Simulation summary

When orthorhombic Cu5Ni [Cmmm] (under an applied pressure of 10 GPa) is calculated with LDA, the average DOS within approximately ±0.2 eV of the Fermi level is 0.360 states/eV per atom.
We ran rev-vdW-DF2 on monoclinic CuSb2Se6 [C2/m] and found that its V/N is 25 Å3/atom.
When Pu2Pt2Ga [P4/mbm] is calculated with PET-OMat-S (machine-learned potential) (remark: not the ground state), the stiffness matrix element C44 is 38.82 GPa, the isotropic Poisson ratio (VRH) is 0.354, the vL (polycrystal) is 3.074 km s⁻¹, the transverse elastic wave velocity in the polycrystal is 1.461 km s⁻¹ and the Debye temperature ΘD from the average sound velocity is 175.8 K.
We ran HSE06 on hexagonal BiLi3 [P6_3/mmc] and found that its calculated Eg^dir is 1.413 eV.
We ran MACE-MPA-0 (machine-learned potential) on trigonal V4Si2CN [P-3m1] and found that its stiffness matrix element C44 is 119.3 GPa, its isotropic Poisson ratio (VRH) is 0.262, its vL (polycrystal) is 7.054 km s⁻¹, its transverse elastic wave velocity in the polycrystal is 4.008 km s⁻¹ and its Debye temperature ΘD from the average sound velocity is 595.2 K.
We ran GW (G₀W₀@PBEsol) on orthorhombic Ge2SnSiO8 [Pmmm] (uniaxial [001] strain of +1%) and found that its calculated bandgap energy is 3.7 eV.
When rhombohedral BiCaSeS [R3m] is calculated with HSE06, the average DOS within approximately ±0.2 eV of the Fermi level is 0.457 states/eV per atom and the Fermi-surface average of vF is 4.850 10⁵ m/s.
We ran r2SCAN+rVV10 on monoclinic CuTa [P2_1/m] and found that its V/N is 15 Å3/atom.
When La2Au4Zn2AlGa [C222] (+3.6% shear strain between [100] and [010]) is calculated with HSEsol (remark: doubtful: the k-mesh, or the interpolation on it, may be too coarse), the average DOS within approximately ±0.2 eV of the Fermi level is 0.523 states/eV per atom.
We ran DD-PBE0 on hexagonal MoSe2 [P-6m2] (under an applied pressure of 4 GPa) and found that its calculated bandgap energy is 1.0 eV. Measurements on MoSe2 (P63/mmc) find a band gap of 1.1 eV (n-type).
When rhombohedral Mo2W3Ta2 [R-3m] (+2% equibiaxial strain in (0001), other strain components zero) is calculated with HSE12s, the average DOS within approximately ±0.2 eV of the Fermi level is 0.354 states/eV per atom, the strain-induced change in total energy is 25.21 meV atom⁻¹ and the mean in-plane stress (negative in compression) is 11.85 GPa.
When AgHBr2 [I4/mcm] is calculated with PBEsol, the V/N is 20 Å3/atom.
We ran PBEsol on tetragonal Rh3Mn2In [P4/mmm] (+1.6% strain along [001], no Poisson relaxation) and found that its avg. NN distance rNN is 2.635 angstrom, its minimum distance from In to its nearest neighbors is 2.776 angstrom and its distance from In to its farthest first-shell neighbor is 3.205 angstrom.
We ran HSE06 on monoclinic AlGaZn2 [C2/m] (+1.2% isotropic strain within the (001) plane) (remark: doubtful) and found that its strain-induced change in total energy is 2.514 meV atom⁻¹.
When C18H12N2O2 [C2] (at 2 GPa) is calculated with HSE06+D3(BJ), the calculated bandgap energy is 3.5 eV.
We ran PBEsol on monteponite (CdO) and found that its average DOS within approximately ±0.2 eV of the Fermi level is 0.244 states/eV per atom, its Fermi-surface average of vF is 2.312 10⁵ m/s, its VRH shear modulus G is 48.24 GPa, its polycrystalline Young's modulus (Hill) is 130.3 GPa, its stiffness matrix element C11 is 214.1 GPa and its stiffness matrix element C12 is 111.4 GPa.